Calculated properties

crystal & symmetry & case & functional & result & lab value \\
\hline
Pt$_3$PdSi$_4$ & Pm & shear strain of +2.4% between the [001] and [100] directions & PBEsol & mean nearest-neighbour (NN) spacing 2.424 Å; shortest Si–neighbor distance in the first coordination shell 2.394 Å; largest Si–ligand distance in the first coordination shell 2.851 Å & - \\
rutile TaO$_2$ & P4$_2$/mnm & - & r²SCAN & mean nearest-neighbour (NN) spacing 1.999 Å; lattice parameter a 4.968 Å; c 2.846 Å & a = 4.709, c = 3.065 Å (tetragonal) \\